Calculated properties

[r²SCAN+rVV10] As₂CdMg₂ (No. 6): density ρ = 4.77 g cm⁻³, energy above the lowest-energy combination of other phases = 39 meV/atom, crystal binding energy relative to isolated atoms = 2.75 eV atom⁻¹